Simulation summary

We ran r2SCAN meta-GGA on tetragonal Ca1 Ir1 La1 (I4mm) and found that its volume is 29 A^3/atom.
We ran SevenNet-l3i5 (machine-learned potential) on tetragonal Co1 Cu2 Hf1 Se4 (I-42m) and found that its formation energy from the elements is -0.4 eV per atom.